First-principles data

reaction Co(CO)3(NO)* → Co(CO)2(NO)* + CO* on Co/Si-terminated CoSi(100) precovered with 4.3 I per nm², slab area 1.17 × 10⁻¹⁴ cm² per cell
functional: harmonic transition-state theory on r²SCAN+rVV10//rev-vdW-DF2
remark: the same calculation in rev-vdW-DF2 missed its lab check on clean surfaces' barriers; the barrier may be far too high, as the top wasn't joined to the reactant; any barrier to entering the layer is left out; no saddle, as the path falls straight to the products; the slab's lower magnetic state isn't used; may be too fast, as any rise to the separated fragments isn't counted
log10 of the probability of reaction per impinging gas molecule at 300 °C, provided the layer does not block it: 0.0

hydroxylated monoclinic HfO2(-111) slab carrying 2.3 terminal OH groups, 2.3 bridging OH groups and 2.3 H2O molecules per square nanometer of surface, Hf atom (bonded to 4 N, and to O of the surface) of intact adsorbed Hf(NEtMe)4, at a coverage of 0.76/nm²
functional: PBEsol ΔSCF on r²SCAN+rVV10 geometries
remark: its lab check passed, but had no case like this; its calibration, in a metal, may not carry over; at best metastable, as a reacted form is lower; a bond of the surface opens; less sure for a transition metal in a compound
BE(Hf 4f7/2) relative to E_vac of the surface prior to adsorption (single-line experimental calibration): 19.84 eV

monoclinic (P21/c) ZrO2 with Sc on 6.25% of the cation sites and W on 3.12% of the cation sites, stress-free, one quasi-random Zr29Sc2WO64 cell
functional: hybrid DFT (HSE06)
remark: not checked against measurements
tr(ε_∞)/3: 4.54

clean monoclinic ZrO2(-111) surface, etch step *ZrBr + HBr(g) → *ZrBr-Br + H (on 1 O), where Br is shared with Zr (HBr splitting its H-Br bond; once the site has reacted with 1 HBr), periodic surface cell, 1.33 nm² in area
functional: ωB97M-V//r²SCAN+rVV10
remark: not checked against measurements; a barrierless path may exist; a higher saddle may lie on the way; the saddle covers only a later part of the step
E_act relative to an intermediate state: 0.30 eV
relative energy of the transition state, with the separated reactants as zero: -0.39 eV

GaP, V_Ga–Y_Ga pair, lowest-energy structure on the migration pathway
functional: hybrid DFT (HSE06)
remark: not checked against measurements
lowest eigenvalue of the elastic dipole tensor in charge state -3, with the Fermi level at the VBM (positive for lattice expansion): -5.3 eV
elastic dipole tensor, middle principal component, q = -3, E_F at VBM, positive if the defect expands the lattice: 3.9 eV
largest principal elastic dipole component, q = -3, Fermi level referenced to and set at the VBM (positive sign for lattice dilation): 5.7 eV

regular O atom near the interface of SiO2 on the polar faces of 4H-SiC, 0.9 Å into the amorphous SiO2 from interface 1, the Si face, (0001), of 4H-SiC against SiO2, total charge +1, reaction: H in a bond of the channel → H on the interface's O
functional: HISS + transition-state theory with a kT/h prefactor
remark: one path at one site in one model; not checked against measurements
log10 of the ZPE-corrected reverse rate constant in s⁻¹ at 125 °C: -0.9
log10 of the ZPE-corrected reverse rate constant in s⁻¹ at 400 °C: 5.0

amorphous In-Zn oxide (In:Zn = 1:5), Zn atom (bonded to 4 O; 3.31 Å from the defect) at an O vacancy holding two H (charge 0; as two H on metals; the missing O was bonded to 2 In and 2 Zn; nearest metals Zn at 1.9 Å, In at 2.2 Å, In at 2.5 Å, Zn at 2.7 Å and Zn at 3.6 Å)
functional: DFT (r2SCAN)
remark: such values missed their lab check; a learned potential made the glass
nuclear quadrupole coupling constant C_Q of ⁶⁷Zn: -18.5 MHz
quadrupole asymmetry parameter η: 0.23

rutile O2Sn [P42/mnm, #136], Al_Sn–Al_Sn pair, charge -1, spin 1/2, about Cs symmetry, nucleus: O with 2 Al at 2.11 to 2.16 Å and 1 Sn at 2.21 Å, with the most spin
functional: hybrid DFT (HSE06)
isotropic hyperfine parameter a for ¹⁷O: -53.4 MHz
electron–nuclear dipolar coupling constant T for ¹⁷O (A∥ = A_iso + 2T): -132 MHz
¹⁷O C_Q: -13.7 MHz
η: 0.12
atomic spin population (Voronoi partitioning): 0.909 electrons
net s-electron spin within the atom's projector augmented-wave sphere: 0.013 electrons

amorphous In-Zn oxide (In:Zn = 2:1), O atom (bonded to 4 In; to 3 In without the defect; 3.58 Å from the defect) at an O vacancy (charge +2; the missing O was bonded to 2 In and 1 Zn; nearest metals In at 2.1 Å, Zn at 2.4 Å, In at 3.0 Å, Zn at 3.0 Å and In at 3.2 Å)
functional: LAK on r²SCAN geometries
remark: such values missed their lab check; a learned potential made the glass; includes a lasting rearrangement of the glass
¹⁷O NMR quadrupolar coupling parameter C_Q: -2.09 MHz

reactant complex of the gas-phase oxidative addition TaHCp2 + HF → TaH2Cp2F, in the S = 1 spin state
functional: r²SCAN-D4//ωB97X-D3(BJ)
remark: not checked against measurements; strong spin-orbit coupling is left out
298 K enthalpy referenced to the isolated reactants: -41.0 kJ/mol

hydroxylated α-Al2O3(0001) slab carrying 15.3 bridging OH groups per square nanometre, reaction O-H* + Ge(OEt)4 → O-Ge(OEt)3* + EtOH (first ligand exchange), simulation box cross-sectional area: 1.37 nm2
functional: transition-state theory on HSE06-D3(BJ)//r²SCAN+rVV10
remark: r2SCAN+rVV10 missed its lab check on barriers
lg(k/s⁻¹) for passage over the barrier from the adsorbed state at 100 °C: 8.8
lg(k/s⁻¹) for passage over the barrier from the adsorbed state at 200 °C: 9.6
lg(k/s⁻¹) for passage over the barrier from the adsorbed state at 300 °C: 10.1
lg(k/s⁻¹) for passage over the barrier from the adsorbed state at 400 °C: 10.5

cubic OsSi [Pm-3m, #221], freestanding 1.1 nm thick membrane with (111) surface orientation, made, 13-layer slab, Si-terminated on both sides
functional: PBEsol on rescaled r²SCAN geometries
remark: this method missed its lab check on elements' work functions
electron work function: 5.15 eV